We ran r2SCAN on HSE06 geometries on a Ga–Ga defect pair (GaSi–GaSi) in Si (charge -1, spin 1/2, about D3d symmetry, nucleus: Si with 4 Si at 2.36 Å, 4.39 Å from the atom with the most spin, mean of 6 alike) and found that its N↑ − N↓ in the atom's Voronoi cell is -0.001 electrons.

When a B–B defect pair (BC–BC) in 4H-SiC (4H polytype, charge -1, spin 1/2, on the quasi-cubic site of C and the quasi-cubic site of C, about Cs symmetry, nucleus: Si with 3 C at 1.89 to 1.91 Å and 1 B at 1.92 Å, 1.92 Å from the atom with the most spin, mean of 2 alike) is calculated with PBEsol on HSE06 geometries, the N↑ − N↓ in the atom's Voronoi cell is 0.004 electrons.

When a H–La defect pair (H_i–La_Hf) in monoclinic HfO2 (charge -1, spin 1/2, about C1 symmetry, nucleus: La with 7 O at 2.24 to 2.48 Å and 1 H at 2.83 Å, part of the defect, 3.51 Å from the atom with the most spin) is calculated with HSE06 (remark: this charge is never the stable one), the N↑ − N↓ in the atom's Voronoi cell is 0.003 electrons and the d-projected spin magnetization within the atom's PAW sphere is 0.002 electrons.

We ran HSE06 on Al on Si's site next to interstitial F in α-quartz SiO2 in P3221 (charge -1, spin 1/2, about C1 symmetry, nucleus: Si with 4 O at 1.59 to 1.62 Å, 3.14 Å from the atom with the most spin) and found that its N↑ − N↓ in the atom's Voronoi cell is -0.001 electrons.

When a vacancy–vacancy defect pair (VSi–VN) in beta-Si3N4 in P6_3/m (charge 0, spin 1/2, on the N site with 3 Si at a mean 1.73 Å, about Cs symmetry, nucleus: Si with 4 N at 1.63 to 1.77 Å, 4.28 Å from the atom with the most spin, mean of 2 alike) is calculated with HSE06, the N↑ − N↓ in the atom's Voronoi cell is 0.002 electrons and the d-projected spin magnetization within the atom's PAW sphere is 0.001 electrons.